Computed values

DFT (PBE) run on AlMn (Pm-3m) finished: mean density of states in a window of roughly ±0.2 eV centred on E_F = 0.999 states/eV per atom, mean magnitude of the group velocity on the Fermi surface = 2.692 10⁵ m/s, spin polarization P close to the Fermi level = -83.24 %, maximum site-projected spin moment = 1.859 μ_B [measured: AlMn (τ, P4/mmm): ordered moment = 1.94 μB (for Mn)]
DFT (r2SCAN) run on ZnPb2Te3 (I4/mmm), under an applied pressure of 0.5 GPa (remark: doubtful) finished: mean density of states in a window of roughly ±0.2 eV centred on E_F = 0.061 states/eV per atom
DFT (PBEsol) run on ZnMgSe2 (P-4m2) finished: crystal density = 4.237 g/cm³, average nearest-neighbor distance ⟨d_NN⟩ = 2.484 Å, a = 4.080 Å, lattice parameter c = 5.829 Å, ⟨d_NN⟩ (Se site, 4-fold coordination) = 2.508 Å
DFT (r2SCAN) run on Ta2Nb3As5 (R-3m) finished: mean density of states in a window of roughly ±0.2 eV centred on E_F = 0.748 states/eV per atom
DFT (PBEsol) run on Sc3YLu2O9 (P3m1), -1.5% (0001) biaxial strain finished: conduction-band effective mass = 1.30 m_e
PET-OMAD-S (machine-learned potential) run on Al4PAs3 (I-42m) finished: enthalpy of formation = -0.46 eV atom⁻¹
GLLB-SC run on 10H-ZnS (P63mc), -1.5% uniaxial strain along [11-20] finished: m_h* (harmonic average over directions) = 0.506 m_e [measured: unstrained ZnS (phase not stated): hole mass = 0.57 m_e (average weighted mass)]
DFT (PBE) run on Ni2SeS (P-6m2), +2% uniaxial deformation along [1-100] finished: a = 3.612 Å, lattice parameter c = 5.222 Å, crystal density = 6.534 g/cm³, average nearest-neighbor distance ⟨d_NN⟩ = 2.414 Å, shortest center-to-vertex distance in the S coordination polyhedron = 2.397 Å, longest S–X distance (X = first-shell neighbor) = 2.465 Å
DFT (PBE) run on HgCd5S3Te3 (P3m1) finished: enthalpy of formation = -0.44 eV atom⁻¹
PET-OMAD-S (machine-learned potential) run on SnSi7 (Cm) finished: volume = 21.6 Å³ per atom
DFT (PBEsol) run on Ge2HfTiO6 (Amm2) finished: m_h* (harmonic average over directions) = 0.731 m_e
hybrid DFT (HSE06) run on Zr2LaKSe6 (P4/mmm), under an applied pressure of 6 GPa (remark: doubtful: the step to a band edge, which was taken from another method's bands, may not hold here) finished: computed band gap = 0.25 eV